r2SCAN gives the (0001) surface of ScInS2 in R-3m a surface energy of 0.1 J m-2. r2SCAN gives Ba4 Nb4 O24 Pb3 Ti4(01-12) in P-3m1, no. 164 a surface energy of 1.0 J m-2.